First-principles data

| crystal | symmetry | system | method | remark | energy per atom relative to the bulk crystal at 0 K [eV/atom] | energy relative to bulk, normalised to the nominal surface area (T = 0 K) [J/m2] |
|---|---|---|---|---|---|---|
| CoAl | Pm-3m | free-standing 0.4 nm thick (110) film, 2 atomic layers | RPBE on rescaled PBEsol geometries | not checked against measurements | 0.760 | 2.09 |